First-principles data

Ba2TiSnO6 (space group P4mm, #99), -2% (001) biaxial strain by DFT-PBE => atomic volume 13.8 Å³ per atom
GeHfO4 (space group P2_1/m, #11), uniaxial strain ε = +3% along [100] by DFT-PBEsol => d_max from O to its first coordination shell 2.104 angstrom, average Poisson strain -0.568 %
CSi5 (space group P3m1, #156) by GFN1-xTB (tight binding) => C44 45.05 GPa, ν_VRH 0.293, Vickers hardness HV from an empirical formula 6.636 GPa, longitudinal acoustic velocity (polycrystalline average) 8.075 km s⁻¹, vt (polycrystal) 4.366 km s⁻¹, Debye temperature ΘD from the average sound velocity 550.5 K
Li2InGaO4 (space group C2/m, #12) by DFT-r2SCAN => electron effective mass 0.38 m_0